Relaxed structures from a DFT study of Sc on Si's site at the threading edge (a-type) dislocation in SiC (P63mc)

They can include metastable forms and reference structures, such as a clean host or a free molecule. Learned potentials proposed many of the starting structures, and made any amorphous part.

The defect in the dipole's cell (C240ScSi239, charge -1), relaxed in r2SCAN:
480
Lattice="13.9724 -16.1839 0.0157 16.7774 16.1839 -0.0009 0 0 10.0766" pbc="T T T"
Si 19.751 -5.745 0.013
Si 3.009 -3.271 0.005
Si 8.909 -3.33 0.008
Si 11.863 -3.197 0.009
Si 14.912 -3.142 0.01
Si 18.049 -3.052 0.014
Si 9.958 -0.525 0.007
Si 26.488 -0.409 0.012
Si 23.325 -0.296 0.022
Si 4.047 2.108 0.009
Si 7.654 2.095 0.022
Si 4.809 -0.773 0.076
Si 7.117 -0.804 0.111
Si 19.174 -0.251 0.1
C 5.96 -3.473 1.85
C 16.839 2.412 1.845
C 19.704 2.621 1.825
C 14.837 -13.968 1.9
C 10.421 -11.255 1.891
C 13.49 -11.278 1.899
C 16.625 -11.314 1.908
C 8.998 -8.594 1.883
C 12.036 -8.608 1.894
C 15.116 -8.592 1.902
C 18.234 -8.569 1.908
C 21.332 -8.545 1.91
C 7.486 -6.008 1.876
C 10.506 -5.964 1.888
C 13.534 -5.905 1.897
C 16.621 -5.847 1.903
C 22.898 -5.763 1.906
C 19.762 -5.732 1.915
C 8.912 -3.366 1.884
C 3.023 -3.263 1.887
C 11.859 -3.225 1.897
C 14.897 -3.164 1.902
C 18.032 -3.063 1.904
C 24.61 -3.081 1.907
C 21.388 -2.948 1.901
C 7.301 -0.764 1.935
C 4.677 -0.682 1.925
C 1.833 -0.494 1.875
C 10.039 -0.547 1.886
C 12.979 -0.457 1.89
C 15.985 -0.38 1.887
C 26.515 -0.416 1.903
C 29.582 -0.446 1.899
C 23.401 -0.318 1.915
C 4.101 2.097 1.895
C 7.504 2.055 1.903
C 10.779 2.212 1.892
C 28.503 2.247 1.894
C 13.881 2.3 1.877
C 25.474 2.299 1.885
C 22.588 2.496 1.857
C 5.818 4.812 1.893
C 8.977 4.883 1.9
C 12.102 4.974 1.888
C 15.153 5.043 1.876
C 24.193 5.031 1.876
C 18.141 5.127 1.869
C 21.179 5.145 1.878
C 10.468 7.669 1.892
C 13.56 7.701 1.885
C 16.605 7.727 1.879
C 19.648 7.698 1.878
C 22.725 7.653 1.877
C 21.201 10.218 1.874
C 18.176 10.334 1.882
C 12.053 10.386 1.888
C 15.134 10.381 1.884
C 16.815 13.033 1.886
C 13.76 13.062 1.888
C 18.978 -0.127 1.956
Si 13.201 -14.861 2.528
Si 11.913 -12.164 2.526
Si 15.014 -12.185 2.524
Si 10.497 -9.494 2.525
Si 13.564 -9.496 2.527
Si 16.67 -9.494 2.527
Si 19.788 -9.511 2.527
Si 9.003 -6.858 2.524
Si 5.949 -6.817 2.522
Si 12.034 -6.837 2.526
Si 15.098 -6.785 2.528
Si 18.214 -6.713 2.531
Si 21.323 -6.683 2.534
Si 7.459 -4.293 2.515
Si 4.451 -4.248 2.515
Si 10.429 -4.211 2.522
Si 13.423 -4.114 2.528
Si 16.521 -4.03 2.539
Si 26.135 -4.009 2.534
Si 19.713 -3.851 2.548
Si 22.969 -3.946 2.546
Si 5.98 -1.772 2.51
Si 8.735 -1.621 2.52
Si 3.191 -1.503 2.533
Si 11.583 -1.437 2.522
Si 14.579 -1.369 2.53
Si 24.893 -1.307 2.545
Si 27.991 -1.348 2.533
Si 5.71 0.978 2.471
Si 9.293 1.174 2.505
Si 2.365 1.255 2.505
Si 12.45 1.318 2.513
Si 15.481 1.391 2.514
Si 23.908 1.445 2.54
Si 26.909 1.355 2.53
Si 18.376 1.58 2.515
Si 4.207 3.914 2.501
Si 7.421 3.893 2.5
Si 10.596 4.015 2.509
Si 13.684 4.086 2.511
Si 25.64 4.069 2.524
Si 16.691 4.163 2.513
Si 22.654 4.24 2.529
Si 19.66 4.317 2.524
Si 8.928 6.719 2.516
Si 12.035 6.774 2.515
Si 15.097 6.81 2.515
Si 24.232 6.766 2.522
Si 18.12 6.852 2.518
Si 21.18 6.855 2.523
Si 19.664 9.418 2.52
Si 10.48 9.488 2.518
Si 13.584 9.484 2.517
Si 16.636 9.475 2.518
Si 15.254 12.149 2.518
Si 18.267 12.081 2.52
Si 17.058 14.806 2.516
Si 17.648 -1.268 2.555
Si 21.089 1.868 2.637
Si 21.86 -1.258 2.655
C 5.961 -1.859 4.327
C 13.249 -14.866 4.427
C 11.935 -12.173 4.422
C 15.031 -12.189 4.424
C 10.504 -9.505 4.417
C 13.571 -9.505 4.423
C 16.675 -9.498 4.43
C 19.792 -9.526 4.436
C 9.004 -6.871 4.407
C 12.031 -6.852 4.417
C 5.947 -6.824 4.402
C 15.09 -6.801 4.428
C 18.218 -6.723 4.437
C 21.327 -6.693 4.44
C 4.445 -4.275 4.387
C 7.459 -4.323 4.392
C 10.423 -4.239 4.406
C 13.396 -4.133 4.422
C 16.493 -4.065 4.44
C 26.159 -4.015 4.435
C 8.761 -1.699 4.401
C 3.234 -1.523 4.408
C 11.538 -1.464 4.417
C 14.523 -1.386 4.423
C 28.046 -1.357 4.427
C 17.549 -1.328 4.387
C 24.947 -1.309 4.43
C 21.845 -1.238 4.432
C 5.648 1.056 4.415
C 9.262 1.173 4.422
C 2.401 1.259 4.416
C 12.388 1.307 4.416
C 26.959 1.344 4.422
C 15.417 1.372 4.407
C 23.953 1.419 4.416
C 18.305 1.644 4.352
C 21.092 1.68 4.379
C 4.21 3.922 4.411
C 7.411 3.865 4.414
C 10.579 4.004 4.413
C 13.661 4.073 4.41
C 25.656 4.056 4.417
C 16.662 4.173 4.407
C 22.664 4.215 4.405
C 19.661 4.319 4.4
C 8.923 6.705 4.419
C 12.031 6.763 4.415
C 15.09 6.81 4.409
C 24.236 6.76 4.407
C 18.116 6.852 4.401
C 21.181 6.852 4.399
C 19.663 9.411 4.398
C 10.487 9.473 4.422
C 13.593 9.479 4.414
C 16.643 9.473 4.406
C 15.28 12.142 4.41
C 18.286 12.073 4.4
C 17.11 14.791 4.412
C 22.985 -3.969 4.455
C 19.733 -3.833 4.45
Sc 19.493 -0.208 4.685
Si 14.869 -13.973 5.047
Si 10.434 -11.265 5.046
Si 13.505 -11.285 5.045
Si 16.633 -11.316 5.041
Si 8.999 -8.603 5.044
Si 12.04 -8.616 5.045
Si 15.116 -8.598 5.045
Si 18.236 -8.575 5.047
Si 21.332 -8.555 5.049
Si 7.483 -6.027 5.042
Si 10.502 -5.979 5.044
Si 13.525 -5.914 5.045
Si 5.957 -3.517 5.045
Si 8.904 -3.421 5.048
Si 3.048 -3.278 5.034
Si 11.832 -3.24 5.042
Si 14.865 -3.166 5.042
Si 4.794 -0.696 5
Si 12.928 -0.474 5.044
Si 15.993 -0.416 5.024
Si 26.579 -0.426 5.049
Si 23.455 -0.342 5.033
Si 7.503 2.013 5.039
Si 4.103 2.111 5.021
Si 10.761 2.203 5.036
Si 28.538 2.237 5.049
Si 13.859 2.273 5.035
Si 16.822 2.389 5.03
Si 22.572 2.459 5.035
Si 19.672 2.578 5.028
Si 5.819 4.801 5.031
Si 8.971 4.86 5.027
Si 12.096 4.956 5.031
Si 15.141 5.032 5.033
Si 24.193 5.021 5.044
Si 18.133 5.113 5.037
Si 21.174 5.129 5.034
Si 22.72 7.643 5.041
Si 10.472 7.652 5.034
Si 13.562 7.691 5.034
Si 16.606 7.718 5.035
Si 19.647 7.687 5.037
Si 21.198 10.204 5.039
Si 18.185 10.326 5.035
Si 12.066 10.378 5.037
Si 15.149 10.373 5.036
Si 16.848 13.024 5.036
Si 13.795 13.056 5.036
Si 16.61 -5.856 5.051
Si 22.911 -5.781 5.057
Si 19.76 -5.732 5.05
Si 24.64 -3.087 5.056
Si 17.972 -3.021 5.053
Si 21.43 -2.961 5.075
Si 7.278 -1.023 5.098
Si 9.975 -0.565 5.062
Si 1.911 -0.502 5.056
Si 29.646 -0.454 5.054
Si 25.502 2.284 5.051
C 14.858 -13.969 6.942
C 10.434 -11.25 6.932
C 13.499 -11.275 6.935
C 16.624 -11.311 6.937
C 9.005 -8.578 6.924
C 12.039 -8.599 6.932
C 15.115 -8.592 6.939
C 18.234 -8.581 6.946
C 21.333 -8.554 6.948
C 7.487 -5.996 6.917
C 10.498 -5.947 6.926
C 13.524 -5.9 6.935
C 16.616 -5.857 6.947
C 19.754 -5.747 6.949
C 5.956 -3.497 6.907
C 3.041 -3.277 6.904
C 8.875 -3.349 6.915
C 11.822 -3.219 6.928
C 14.868 -3.167 6.936
C 5.134 -0.783 6.875
C 6.777 -0.808 6.888
C 2.032 -0.509 6.938
C 9.814 -0.549 6.94
C 12.882 -0.466 6.932
C 29.671 -0.452 6.942
C 15.929 -0.418 6.922
C 26.589 -0.422 6.939
C 18.963 -0.348 6.932
C 23.535 -0.341 6.915
C 4.103 2.113 6.925
C 7.587 2.087 6.936
C 10.799 2.226 6.932
C 28.532 2.244 6.937
C 13.88 2.29 6.925
C 25.508 2.297 6.935
C 16.871 2.352 6.921
C 22.622 2.546 6.895
C 19.739 2.58 6.901
C 5.829 4.793 6.932
C 8.995 4.896 6.923
C 12.11 4.981 6.924
C 15.162 5.033 6.921
C 18.154 5.123 6.914
C 24.204 5.057 6.922
C 21.18 5.179 6.901
C 10.47 7.676 6.93
C 13.565 7.705 6.925
C 16.611 7.731 6.918
C 19.646 7.714 6.912
C 22.725 7.674 6.916
C 21.197 10.226 6.912
C 18.181 10.341 6.915
C 12.053 10.395 6.931
C 15.144 10.388 6.923
C 16.845 13.035 6.919
C 13.776 13.066 6.925
C 22.883 -5.748 6.956
C 18.003 -3.08 6.956
C 24.598 -3.068 6.952
C 21.325 -2.893 6.972
Si 4.582 -2.491 7.545
Si 17.368 0.549 7.528
Si 22.311 0.848 7.546
Si 21.183 3.478 7.544
Si 13.348 -13.052 7.568
Si 16.517 -13.112 7.569
Si 11.985 -10.371 7.566
Si 15.079 -10.392 7.566
Si 18.227 -10.433 7.567
Si 8.96 -10.314 7.565
Si 7.49 -7.711 7.563
Si 10.522 -7.702 7.565
Si 13.568 -7.69 7.565
Si 16.661 -7.671 7.568
Si 19.776 -7.612 7.568
Si 5.959 -5.181 7.563
Si 8.967 -5.094 7.567
Si 11.973 -5.002 7.563
Si 15.029 -4.962 7.564
Si 18.135 -4.882 7.565
Si 24.486 -4.869 7.569
Si 21.313 -4.777 7.574
Si 7.347 -2.546 7.569
Si 10.255 -2.33 7.564
Si 13.27 -2.255 7.56
Si 16.344 -2.194 7.561
Si 26.248 -2.195 7.568
Si 23.063 -2.089 7.571
Si 19.492 -2.035 7.577
Si 3.756 0.34 7.565
Si 8.098 0.335 7.585
Si 0.555 0.444 7.559
Si 11.25 0.449 7.566
Si 14.326 0.505 7.553
Si 25.138 0.53 7.566
Si 28.198 0.476 7.57
Si 20.09 0.874 7.559
Si 5.84 2.924 7.568
Si 9.132 3.088 7.556
Si 12.29 3.186 7.555
Si 15.332 3.245 7.551
Si 27.062 3.169 7.568
Si 24.118 3.323 7.558
Si 18.245 3.381 7.551
Si 7.389 5.77 7.553
Si 10.524 5.856 7.553
Si 13.616 5.914 7.554
Si 16.638 5.974 7.555
Si 19.653 5.994 7.556
Si 22.711 5.959 7.561
Si 21.187 8.513 7.558
Si 8.905 8.589 7.556
Si 12.02 8.594 7.555
Si 15.095 8.614 7.555
Si 18.14 8.595 7.555
Si 19.728 11.161 7.555
Si 13.631 11.286 7.555
Si 16.702 11.265 7.554
Si 18.422 13.902 7.554
Si 15.376 13.959 7.553
C 8.95 -10.307 9.447
C 7.493 -7.694 9.443
C 5.963 -5.15 9.434
C 8.983 -5.077 9.449
C 4.524 -2.478 9.428
C 7.403 -2.504 9.434
C 3.565 0.367 9.434
C 8.29 0.374 9.441
C 11.351 0.474 9.449
C 14.401 0.531 9.447
C 17.464 0.609 9.449
C 22.04 0.86 9.44
C 15.364 3.277 9.434
C 24.092 3.328 9.433
C 18.29 3.4 9.417
C 21.201 3.537 9.41
C 13.625 5.931 9.448
C 16.65 5.986 9.439
C 19.66 6.018 9.436
C 22.718 5.98 9.438
C 21.193 8.527 9.44
C 15.092 8.624 9.447
C 18.136 8.606 9.443
C 19.714 11.168 9.445
C 16.685 11.275 9.448
C 18.372 13.914 9.446
C 15.329 13.968 9.449
C 14.429 -15.727 9.46
C 16.486 -13.104 9.472
C 13.311 -13.042 9.463
C 11.972 -10.362 9.458
C 15.067 -10.386 9.467
C 18.226 -10.436 9.474
C 10.523 -7.694 9.453
C 13.568 -7.681 9.463
C 16.665 -7.669 9.47
C 19.775 -7.607 9.476
C 22.876 -7.589 9.475
C 11.988 -4.988 9.459
C 15.046 -4.952 9.465
C 18.152 -4.881 9.47
C 24.472 -4.861 9.471
C 21.313 -4.784 9.481
C 10.303 -2.306 9.453
C 13.317 -2.24 9.459
C 16.396 -2.184 9.467
C 26.203 -2.188 9.469
C 19.589 -2.069 9.513
C 23.019 -2.088 9.478
C 25.019 0.545 9.467
C 28.117 0.486 9.463
C 20.415 0.901 9.457
C 5.841 2.883 9.466
C 9.16 3.106 9.464
C 12.322 3.208 9.452
C 27.026 3.182 9.455
C 7.388 5.771 9.461
C 10.531 5.87 9.457
C 12.016 8.605 9.453
C 13.613 11.295 9.451
Si 14.809 -13.964 10.086
Si 13.479 -11.266 10.085
Si 16.608 -11.305 10.087
Si 10.413 -11.24 10.083
Si 8.997 -8.571 10.082
Si 12.035 -8.59 10.083
Si 15.112 -8.581 10.085
Si 18.232 -8.574 10.086
Si 21.332 -8.546 10.088
Si 7.488 -5.974 10.081
Si 10.508 -5.937 10.082
Si 13.538 -5.884 10.084
Si 16.628 -5.836 10.084
Si 22.879 -5.742 10.083
Si 5.956 -3.434 10.064
Si 24.566 -3.054 10.085
Si 21.308 -2.915 10.076
Si 1.902 -0.498 10.068
Si 12.98 -0.446 10.081
Si 16.041 -0.38 10.082
Si 29.588 -0.443 10.088
Si 10.859 2.238 10.077
Si 13.944 2.305 10.069
Si 25.451 2.311 10.08
Si 28.481 2.252 10.085
Si 16.933 2.372 10.054
Si 22.558 2.538 10.061
Si 19.811 2.579 10.051
Si 5.829 4.792 10.07
Si 9.011 4.909 10.077
Si 12.132 4.992 10.072
Si 15.184 5.041 10.068
Si 18.177 5.121 10.07
Si 24.183 5.055 10.076
Si 21.182 5.196 10.081
Si 10.475 7.685 10.072
Si 13.569 7.712 10.072
Si 16.615 7.731 10.074
Si 19.649 7.725 10.078
Si 22.727 7.685 10.079
Si 21.202 10.245 10.078
Si 18.17 10.344 10.077
Si 12.042 10.404 10.072
Si 15.132 10.393 10.074
Si 16.809 13.044 10.076
Si 13.741 13.076 10.073

The defect in the perfect supercell (C240ScSi239, charge -1), relaxed in r2SCAN:
480
Lattice="15.3883 -15.992 0 15.3883 15.992 0 0 0 10.0766" pbc="T T T"
Si 12.298 -10.639 0
Si 18.479 -10.639 0
Si 6.181 0 0
Si 24.596 0 0
Si 12.298 10.638 0
Si 18.479 10.639 0
C 13.847 -13.322 1.888
C 16.93 -13.322 1.888
C 12.307 -10.652 1.888
C 15.388 -10.656 1.884
C 18.469 -10.652 1.888
C 7.695 -7.996 1.887
C 10.771 -7.991 1.888
C 13.849 -7.991 1.887
C 16.927 -7.991 1.887
C 20.006 -7.991 1.888
C 6.159 -5.333 1.887
C 9.235 -5.329 1.887
C 12.311 -5.328 1.887
C 15.388 -5.328 1.887
C 18.465 -5.328 1.887
C 21.542 -5.329 1.887
C 24.618 -5.333 1.887
C 4.621 -2.668 1.884
C 7.698 -2.666 1.887
C 10.774 -2.665 1.887
C 13.85 -2.664 1.887
C 16.926 -2.664 1.887
C 20.002 -2.665 1.887
C 23.078 -2.666 1.887
C 26.156 -2.668 1.885
C 3.083 -0.001 1.889
C 6.165 -0.002 1.888
C 9.239 -0.001 1.888
C 12.313 0 1.888
C 15.388 0 1.887
C 18.463 0 1.888
C 21.538 -0.001 1.888
C 24.611 -0.002 1.889
C 27.693 -0.001 1.889
C 4.62 2.667 1.887
C 7.697 2.665 1.888
C 10.774 2.664 1.888
C 13.85 2.664 1.888
C 16.927 2.664 1.888
C 20.003 2.664 1.888
C 23.08 2.665 1.888
C 26.156 2.667 1.887
C 6.157 5.332 1.888
C 9.233 5.329 1.888
C 12.31 5.328 1.888
C 15.388 5.328 1.888
C 18.466 5.328 1.888
C 21.544 5.329 1.888
C 24.62 5.332 1.888
C 7.693 7.996 1.888
C 10.769 7.991 1.888
C 13.848 7.992 1.888
C 16.928 7.992 1.888
C 20.008 7.991 1.888
C 12.304 10.652 1.889
C 15.388 10.655 1.887
C 18.473 10.652 1.889
C 13.846 13.321 1.889
C 16.93 13.321 1.889
C 0 -0.001 2.054
Si 15.389 -14.223 2.541
Si 13.848 -11.549 2.515
Si 16.928 -11.549 2.515
Si 9.234 -8.884 2.518
Si 12.31 -8.881 2.519
Si 15.388 -8.884 2.517
Si 18.466 -8.881 2.519
Si 21.543 -8.884 2.518
Si 7.696 -6.219 2.518
Si 10.772 -6.217 2.519
Si 13.85 -6.218 2.518
Si 16.927 -6.218 2.518
Si 20.005 -6.217 2.519
Si 23.081 -6.219 2.518
Si 6.156 -3.554 2.517
Si 9.234 -3.553 2.518
Si 12.311 -3.553 2.518
Si 15.388 -3.553 2.518
Si 18.465 -3.553 2.518
Si 21.543 -3.553 2.518
Si 24.621 -3.554 2.517
Si 1.532 -0.885 2.541
Si 4.618 -0.888 2.515
Si 7.698 -0.889 2.52
Si 10.774 -0.889 2.519
Si 13.85 -0.888 2.519
Si 16.926 -0.888 2.519
Si 20.003 -0.889 2.519
Si 23.079 -0.889 2.52
Si 26.159 -0.889 2.515
Si 29.245 -0.885 2.542
Si 3.076 1.775 2.517
Si 6.155 1.776 2.518
Si 9.234 1.776 2.518
Si 12.311 1.777 2.518
Si 15.388 1.777 2.518
Si 18.465 1.777 2.518
Si 21.543 1.776 2.518
Si 24.622 1.775 2.518
Si 27.701 1.775 2.517
Si 4.615 4.442 2.518
Si 7.693 4.441 2.518
Si 10.771 4.441 2.518
Si 13.849 4.442 2.518
Si 16.927 4.442 2.518
Si 20.006 4.441 2.518
Si 23.084 4.441 2.518
Si 26.162 4.442 2.518
Si 9.231 7.105 2.519
Si 12.31 7.106 2.518
Si 15.388 7.107 2.518
Si 18.467 7.106 2.518
Si 21.546 7.105 2.519
Si 10.769 9.77 2.52
Si 13.849 9.772 2.518
Si 16.928 9.772 2.518
Si 20.008 9.77 2.52
Si 12.31 12.436 2.515
Si 15.388 12.439 2.517
Si 18.466 12.436 2.515
C 15.388 -14.197 4.442
C 13.848 -11.539 4.408
C 16.929 -11.539 4.408
C 9.234 -8.884 4.413
C 12.31 -8.878 4.413
C 15.388 -8.878 4.412
C 18.467 -8.878 4.413
C 21.542 -8.884 4.413
C 7.697 -6.22 4.413
C 10.773 -6.216 4.413
C 13.85 -6.215 4.413
C 16.927 -6.215 4.413
C 20.004 -6.216 4.413
C 23.079 -6.22 4.413
C 6.161 -3.557 4.412
C 9.236 -3.554 4.413
C 12.312 -3.552 4.413
C 15.388 -3.552 4.413
C 18.464 -3.552 4.413
C 21.54 -3.554 4.413
C 24.616 -3.557 4.412
C 1.555 -0.898 4.442
C 4.627 -0.893 4.408
C 7.701 -0.89 4.413
C 10.776 -0.889 4.413
C 13.851 -0.888 4.413
C 16.926 -0.888 4.413
C 20.001 -0.889 4.413
C 23.076 -0.89 4.413
C 26.149 -0.893 4.408
C 29.222 -0.899 4.443
C 3.079 1.777 4.413
C 6.157 1.776 4.413
C 9.235 1.776 4.413
C 12.312 1.777 4.413
C 15.388 1.777 4.413
C 18.465 1.777 4.413
C 21.542 1.776 4.413
C 24.619 1.776 4.413
C 27.698 1.777 4.413
C 4.617 4.443 4.413
C 7.694 4.441 4.413
C 10.772 4.441 4.413
C 13.85 4.441 4.413
C 16.927 4.441 4.413
C 20.005 4.441 4.413
C 23.083 4.441 4.413
C 26.16 4.443 4.413
C 9.23 7.105 4.413
C 12.309 7.105 4.413
C 15.388 7.106 4.413
C 18.467 7.105 4.413
C 21.546 7.105 4.413
C 10.767 9.767 4.413
C 13.848 9.77 4.414
C 16.928 9.77 4.414
C 20.01 9.768 4.413
C 12.302 12.43 4.408
C 15.388 12.436 4.413
C 18.475 12.43 4.408
Si 13.849 -13.316 5.038
Si 16.928 -13.316 5.038
Si 12.311 -10.657 5.036
Si 15.388 -10.658 5.035
Si 18.466 -10.657 5.036
Si 7.696 -7.997 5.037
Si 10.772 -7.994 5.037
Si 13.85 -7.993 5.036
Si 16.927 -7.994 5.036
Si 20.004 -7.994 5.037
Si 6.158 -5.332 5.037
Si 9.234 -5.33 5.037
Si 12.311 -5.329 5.037
Si 15.388 -5.329 5.037
Si 18.465 -5.329 5.037
Si 21.542 -5.33 5.037
Si 24.619 -5.332 5.037
Si 4.62 -2.667 5.035
Si 7.696 -2.666 5.036
Si 10.773 -2.665 5.037
Si 13.85 -2.664 5.037
Si 16.927 -2.664 5.037
Si 20.003 -2.665 5.037
Si 23.08 -2.666 5.037
Si 26.157 -2.668 5.035
Si 3.087 -0.006 5.039
Si 6.159 -0.002 5.036
Si 9.236 -0.001 5.037
Si 12.312 0 5.037
Si 15.388 0 5.037
Si 18.465 0 5.037
Si 21.541 -0.001 5.037
Si 24.618 -0.002 5.036
Si 27.689 -0.006 5.039
Si 4.613 2.663 5.039
Si 7.693 2.664 5.037
Si 10.772 2.665 5.037
Si 13.85 2.665 5.037
Si 16.927 2.665 5.037
Si 20.005 2.665 5.037
Si 23.084 2.664 5.037
Si 26.163 2.663 5.039
Si 6.153 5.33 5.037
Si 9.231 5.329 5.037
Si 12.31 5.33 5.037
Si 15.388 5.331 5.037
Si 18.467 5.33 5.037
Si 21.546 5.329 5.037
Si 24.623 5.33 5.037
Si 7.692 7.995 5.037
Si 10.769 7.993 5.037
Si 13.849 7.996 5.037
Si 16.928 7.996 5.037
Si 20.008 7.994 5.037
Si 12.307 10.658 5.036
Si 15.388 10.664 5.039
Si 18.47 10.659 5.036
Si 13.84 13.32 5.039
Si 16.936 13.32 5.039
Si 0 -0.001 5.057
C 13.842 -13.306 6.913
C 16.934 -13.305 6.913
C 12.307 -10.652 6.924
C 15.388 -10.654 6.924
C 18.47 -10.652 6.924
C 7.695 -7.996 6.925
C 10.771 -7.991 6.925
C 13.849 -7.991 6.925
C 16.927 -7.991 6.925
C 20.006 -7.991 6.925
C 6.159 -5.333 6.925
C 9.235 -5.329 6.925
C 12.311 -5.328 6.925
C 15.388 -5.328 6.925
C 18.465 -5.328 6.925
C 21.542 -5.329 6.925
C 24.618 -5.333 6.925
C 4.623 -2.669 6.924
C 7.699 -2.666 6.925
C 10.774 -2.665 6.925
C 13.85 -2.664 6.925
C 16.926 -2.664 6.925
C 20.002 -2.665 6.925
C 23.078 -2.666 6.925
C 26.154 -2.669 6.924
C 3.1 -0.005 6.914
C 6.165 -0.001 6.924
C 9.239 -0.001 6.925
C 12.313 0 6.925
C 15.388 0 6.925
C 18.463 0 6.925
C 21.537 -0.001 6.925
C 24.611 -0.001 6.924
C 27.677 -0.005 6.914
C 4.62 2.667 6.929
C 7.697 2.665 6.926
C 10.774 2.664 6.926
C 13.85 2.664 6.926
C 16.927 2.664 6.926
C 20.003 2.664 6.926
C 23.079 2.665 6.926
C 26.157 2.667 6.929
C 6.157 5.332 6.926
C 9.233 5.329 6.925
C 12.311 5.328 6.926
C 15.388 5.328 6.926
C 18.466 5.328 6.926
C 21.544 5.329 6.925
C 24.62 5.332 6.926
C 7.693 7.996 6.926
C 10.769 7.991 6.925
C 13.849 7.992 6.926
C 16.928 7.992 6.926
C 20.008 7.991 6.925
C 12.305 10.652 6.924
C 15.388 10.656 6.929
C 18.472 10.652 6.924
C 13.835 13.309 6.914
C 16.942 13.309 6.914
C 0 -0.001 6.977
Si 12.308 -12.429 7.563
Si 15.388 -12.438 7.554
Si 18.469 -12.429 7.563
Si 10.77 -9.768 7.557
Si 13.849 -9.77 7.556
Si 16.928 -9.77 7.556
Si 20.007 -9.768 7.557
Si 9.233 -7.105 7.557
Si 12.31 -7.105 7.556
Si 15.388 -7.106 7.556
Si 18.466 -7.105 7.556
Si 21.544 -7.105 7.557
Si 4.618 -4.444 7.556
Si 7.695 -4.442 7.556
Si 10.772 -4.441 7.556
Si 13.85 -4.441 7.556
Si 16.927 -4.441 7.556
Si 20.004 -4.441 7.556
Si 23.082 -4.442 7.556
Si 26.159 -4.445 7.556
Si 3.078 -1.778 7.554
Si 6.157 -1.777 7.556
Si 9.235 -1.777 7.556
Si 12.312 -1.777 7.557
Si 15.388 -1.776 7.557
Si 18.465 -1.777 7.557
Si 21.542 -1.777 7.556
Si 24.619 -1.777 7.556
Si 27.699 -1.778 7.554
Si 1.583 0.914 7.554
Si 4.626 0.886 7.563
Si 7.7 0.887 7.557
Si 10.775 0.888 7.557
Si 13.85 0.888 7.557
Si 16.926 0.888 7.557
Si 20.002 0.888 7.557
Si 23.077 0.887 7.557
Si 26.151 0.886 7.563
Si 29.194 0.913 7.554
Si 6.156 3.554 7.558
Si 9.233 3.552 7.557
Si 12.311 3.553 7.557
Si 15.388 3.553 7.557
Si 18.466 3.553 7.557
Si 21.543 3.552 7.557
Si 24.621 3.554 7.558
Si 7.694 6.219 7.557
Si 10.77 6.216 7.557
Si 13.849 6.217 7.557
Si 16.927 6.217 7.557
Si 20.006 6.216 7.557
Si 23.083 6.219 7.557
Si 9.232 8.883 7.557
Si 12.307 8.879 7.557
Si 15.388 8.882 7.558
Si 18.47 8.879 7.557
Si 21.545 8.883 7.557
Si 13.843 11.542 7.563
Si 16.933 11.542 7.563
Si 15.388 14.164 7.555
C 15.388 -12.435 9.448
C 3.08 -1.779 9.449
C 27.697 -1.779 9.449
C 1.749 1.01 9.375
C 29.028 1.01 9.375
C 15.388 13.972 9.376
C 12.283 -12.391 9.456
C 18.494 -12.391 9.456
C 10.761 -9.755 9.451
C 13.847 -9.764 9.451
C 16.929 -9.764 9.451
C 20.016 -9.755 9.451
C 9.23 -7.101 9.451
C 12.31 -7.103 9.451
C 15.388 -7.102 9.451
C 18.467 -7.103 9.451
C 21.547 -7.102 9.451
C 4.622 -4.448 9.451
C 7.697 -4.442 9.451
C 10.773 -4.441 9.451
C 13.85 -4.44 9.451
C 16.927 -4.44 9.451
C 20.003 -4.441 9.451
C 23.08 -4.442 9.451
C 26.155 -4.448 9.451
C 6.163 -1.779 9.451
C 9.238 -1.777 9.451
C 12.313 -1.776 9.451
C 15.388 -1.776 9.451
C 18.464 -1.776 9.451
C 21.539 -1.777 9.451
C 24.614 -1.779 9.451
C 4.671 0.889 9.456
C 7.716 0.889 9.451
C 10.78 0.888 9.451
C 13.852 0.888 9.451
C 16.925 0.888 9.451
C 19.996 0.888 9.451
C 23.061 0.888 9.451
C 26.106 0.889 9.456
C 6.166 3.559 9.452
C 9.238 3.553 9.451
C 12.313 3.551 9.451
C 15.388 3.551 9.451
C 18.464 3.551 9.451
C 21.539 3.553 9.451
C 24.611 3.559 9.452
C 7.698 6.221 9.451
C 10.77 6.212 9.451
C 13.849 6.212 9.452
C 16.927 6.212 9.451
C 20.006 6.212 9.451
C 23.079 6.221 9.451
C 9.232 8.882 9.451
C 12.302 8.865 9.451
C 15.388 8.871 9.452
C 18.475 8.865 9.451
C 21.545 8.882 9.451
C 13.823 11.502 9.456
C 16.954 11.502 9.456
Sc 0 0 9.988
Si 13.816 -13.304 10.066
Si 16.961 -13.304 10.066
Si 15.388 -10.661 10.072
Si 7.694 -7.995 10.075
Si 10.767 -7.987 10.075
Si 13.85 -7.993 10.074
Si 16.927 -7.993 10.074
Si 20.009 -7.987 10.075
Si 6.157 -5.332 10.075
Si 9.233 -5.328 10.075
Si 12.311 -5.329 10.075
Si 15.388 -5.329 10.075
Si 18.466 -5.329 10.075
Si 21.544 -5.328 10.075
Si 24.619 -5.332 10.075
Si 4.616 -2.665 10.072
Si 7.696 -2.666 10.075
Si 10.773 -2.665 10.075
Si 13.85 -2.665 10.075
Si 16.927 -2.665 10.075
Si 20.003 -2.665 10.075
Si 23.081 -2.666 10.075
Si 26.161 -2.666 10.072
Si 3.114 0.018 10.066
Si 9.243 0 10.075
Si 12.314 0 10.075
Si 15.388 0 10.075
Si 18.462 0 10.075
Si 21.534 0 10.075
Si 27.663 0.017 10.066
Si 4.625 2.67 10.073
Si 7.699 2.665 10.075
Si 10.774 2.664 10.075
Si 13.85 2.664 10.075
Si 16.926 2.664 10.075
Si 20.003 2.664 10.075
Si 23.078 2.665 10.075
Si 26.152 2.67 10.073
Si 6.159 5.334 10.075
Si 9.233 5.328 10.075
Si 12.31 5.328 10.075
Si 15.388 5.328 10.075
Si 18.466 5.328 10.075
Si 21.544 5.328 10.075
Si 24.618 5.334 10.075
Si 7.695 7.997 10.075
Si 10.768 7.987 10.075
Si 13.848 7.99 10.075
Si 16.929 7.99 10.075
Si 20.009 7.987 10.075
Si 15.388 10.651 10.074
Si 13.847 13.285 10.066
Si 16.93 13.286 10.066
